compound & system & method & remark & free-surface segregation energy from a substitutional site in bulk Rh (negative if bound) (solute left where the cleavage finds it) [eV] \\
\hline
Ge segregated at the Σ5 (310)[001] symmetric tilt grain boundary in fcc Rh & 1 solute atom per 0.91 nm² & r2SCAN & not checked against measurements & -1.50 \\